When Li2HfS3 [C2/c] is calculated with r²SCAN, the electron effective mass for density of states calculations is 0.56 m_0, the effective density of states in the conduction band at 300 K is 1e+19 per cm³, the CB1–CB2 separation is 1.10 eV, the hole effective mass is 0.65 m_0, the valence band DOS mass is 0.74 m_0 and the effective density of states for holes at T = 300 K is 1.6e+19 per cm³.
We ran r²SCAN on calcium cobalt ruthenium silicide (CaCoRuSi2) [No. 119] and found that its Ca 3d partial density of states at the Fermi level per eV per Ca atom is 0.43, its Co 3d partial density of states at the Fermi level per eV per Co atom is 0.74, its Ru 4d partial density of states at the Fermi level per eV per Ru atom is 0.68 and its Si 3p partial density of states at the Fermi level per eV per Si atom is 0.27.
When V4Mo2In3C3 [C2/c] is calculated with r²SCAN, the electronic DOS at the Fermi energy is 0.62 per eV per atom.
When the Sr-Au-Ga compound SrAuGa4 [No. 63] is calculated with r²SCAN, the real dielectric function ε_1(633 nm) is -15 and the absorptive part ε_2 of the complex permittivity for 633 nm light is 27.
When C2H7BF4N4O [No. 14] is calculated with r2SCAN+rVV10, the occupation n_2p per C atom is 1.8, the DOS-weighted average of E − E_VBM over occupied C 2p states is -5.96 eV, the occupation n_1s per H atom is 0.5, the DOS-weighted average of E − E_VBM over occupied H 1s states is -7.25 eV, the occupation n_2p per B atom is 0.8 and the DOS-weighted average of E − E_VBM over occupied B 2p states is -6.05 eV.
We ran r2SCAN+rVV10 on Ag2TeS3 [No. 36] and found that its mean Bader charge on silver atoms is 0.44 e, its mean Bader charge on tellurium atoms is 1.15 e and its mean Bader charge on sulfur atoms is -0.68 e.
We ran r²SCAN on the 119Sn Mössbauer spectrum of Ta-Fe-Co-Sn compound TaFeCoSn [No. 216] and found that its Sn isomer shift relative to CaSnO3 or SnO2 is 1.08 mm/s and its tin quadrupole splitting Δ is 0.00 mm/s.
We ran r2SCAN+rVV10 on the Y-Mg-Bi compound Y2MgBi [No. 123] and found that its total DOS at the Fermi energy calculated with SOC is 0.15 per eV per atom.
We ran HSE06 on silver tin telluride (Ag8SnTe6) [No. 31] and found that its calculated minimum vertical gap between the valence and conduction bands is 0.77 eV, its calculated E_g (with SOC) is 0.65 eV and its calculated direct band gap with SOC is 0.65 eV.
When Ti6C3O2N [No. 12] is calculated with r²SCAN, the electronic DOS at the Fermi energy is 0.31 per eV per atom.
When mercury zinc selenide (Hg2ZnSe3) [No. 9] is calculated with r2SCAN+rVV10, the principal component of the electric field gradient at the zinc site is -0.52 ×10²¹ V/m², the EFG asymmetry parameter η at the Zn site is 0.15, the Zn quadrupolar coupling constant C_Q (absolute value) is 1.54 MHz and the max. NQR freq. (Zn) is 0.460 MHz.
We ran r²SCAN on cesium magnesium indium fluoride (CsMgInF6) [No. 74] and found that its minimum Mg–F interatomic distance is 1.93 Å, its minimum In–F interatomic distance is 2.06 Å and its minimum Cs–F interatomic distance is 3.09 Å.